Compound & Space group & Functional & Result \\
\hline
ordered Ba1.5Ca0.5IrAgN & Fmmm & DFT (r2SCAN) & density 7.487 g/cm³; mean distance to the nearest neighbour 2.553 Å; lattice constant a 7.539 Å; lattice constant b 11.07 Å; lattice constant c 11.48 Å; mean distance from Ba to its 2 nearest neighbours 2.875 Å \\
Ca3Pt4Zn & I4/mmm & DFT (r2SCAN) & density 10.74 g/cm³; mean distance to the nearest neighbour 2.867 Å; lattice constant a 4.498 Å; lattice constant c 14.76 Å; mean distance from the Ca site to its 12 nearest neighbours 3.020 Å \\
Ni2RuW & I4/mmm & DFT (r2SCAN) & density 13.38 g/cm³; mean distance to the nearest neighbour 2.573 Å; lattice constant a 3.639 Å; lattice constant c 7.543 Å; shortest distance from W to another atom 2.573 Å \\
Cu4LaY & F-43m & DFT-PBEsol & density 7.827 g/cm³; mean distance to the nearest neighbour 2.755 Å; lattice constant a 7.423 Å; mean distance from the Cu site to its 6 nearest neighbours 2.624 Å \\
FrI4Rb3 & Cmmm & DFT (r2SCAN) & density 3.816 g/cm³; mean distance to the nearest neighbour 3.721 Å; lattice constant a 10.70 Å; lattice constant b 15.09 Å; lattice constant c 5.320 Å; mean distance from the Rb site to its 6 nearest neighbours 3.739 Å \\
Hg5SSe4 & R3m & DFT (r2SCAN) & density 7.779 g/cm³; mean distance to the nearest neighbour 2.643 Å; lattice constant a 4.336 Å; lattice constant c 53.13 Å; mean distance from the Hg site to its 4 nearest neighbours 2.656 Å \\
Ga3GeMg6Si2 & C2 & DFT-PBEsol & density 3.481 g/cm³; mean distance to the nearest neighbour 2.593 Å; lattice constant a 8.846 Å; lattice constant b 9.612 Å; lattice constant c 5.654 Å; β of the conventional cell 106.2 ° \\
Ga2STe4 & C2/m & r2SCAN+D3(BJ) & density 5.434 g/cm³; mean distance to the nearest neighbour 2.614 Å; lattice constant a 13.30 Å; lattice constant b 4.018 Å; lattice constant c 9.596 Å; β of the conventional cell 125.6 ° \\